{"compound": "rhombohedral Sc6NbO12", "space_group": "R-3", "system": "neutral vacant oxygen site (VO) (4-fold site), 38-atom cell, from the pure elements", "method": "DFT (r2SCAN)", "formation enthalpy [eV]": -0.74}
{"compound": "monoclinic AgRhF4", "space_group": "P2_1/c", "system": "neutral vacant rhodium site (VRh), 24-atom cell, from the pure elements", "method": "SevenNet-l3i5 (machine-learned potential)", "formation enthalpy [eV]": 2.33}
{"compound": "In12GaSn3", "space_group": "P4/mmm", "system": "neutral In vacancy (site 1 of 5), 32-atom cell, from the pure elements", "method": "DFT-PBEsol", "remark": "doubtful", "formation enthalpy [eV]": 0.32}
{"compound": "monoclinic Ga3Al3N5P", "space_group": "Cm", "system": "neutral aluminum interstitial (Al(i)), 36-atom cell, from the pure elements", "method": "r2SCAN+SOC", "formation enthalpy [eV]": 4.64}
{"compound": "rhombohedral calcium hexafluorosilicate (CaSiF6)", "space_group": "R-3", "system": "neutral vacant calcium site (VCa), 32-atom cell, from the pure elements", "method": "r2SCAN+D3(BJ)-ATM", "formation enthalpy [eV]": 15.72}
{"compound": "La5Pb3Se", "space_group": "P63/mcm", "system": "neutral Se-on-Pb antisite, 36-atom cell, from the pure elements", "method": "PET-OMAD-S (machine-learned potential)", "formation enthalpy [eV]": -1.89}
{"compound": "orthorhombic IrAsTe", "space_group": "Pmn2_1", "system": "neutral iridium antisite on the tellurium site (IrTe), 24-atom cell, from the pure elements", "method": "hybrid DFT (HSE06)", "remark": "doubtful: it includes the strain energy of another functional's geometry", "formation enthalpy [eV]": 3.37}
{"compound": "triclinic Ta6WC7", "space_group": "P-1", "system": "neutral hydrogen at an interstitial site (H(i)), 42-atom cell, from the pure elements", "method": "hybrid DFT (HSE06)", "remark": "doubtful: it includes the strain energy of another functional's geometry", "formation enthalpy [eV]": 1.92}
{"compound": "rhombohedral HfZrGe2", "space_group": "R-3m", "system": "neutral vacant germanium site (VGe), 52-atom cell, from the pure elements", "method": "optB88-vdW", "remark": "doubtful: it includes the strain energy of another functional's geometry", "formation enthalpy [eV]": 2.65}
{"compound": "tetragonal MgIn2Bi", "space_group": "P4/mmm", "system": "neutral carbon at an interstitial site (C(i)), 32-atom cell, from the pure elements", "method": "r2SCAN+D4+SOC", "remark": "doubtful: it includes the strain energy of another functional's geometry", "formation enthalpy [eV]": 3.05}
{"compound": "monoclinic Zn5S2SeTe2", "space_group": "Cm", "system": "neutral selenium interstitial (Se(i)), 30-atom cell, from the pure elements", "method": "DFT-PBEsol", "formation enthalpy [eV]": 1.88}
{"compound": "Na10SrSn12", "space_group": "I-43m", "system": "neutral Na vacancy (16-fold site), 46-atom cell, from the pure elements", "method": "DFT-PBEsol", "formation enthalpy [eV]": 1.68}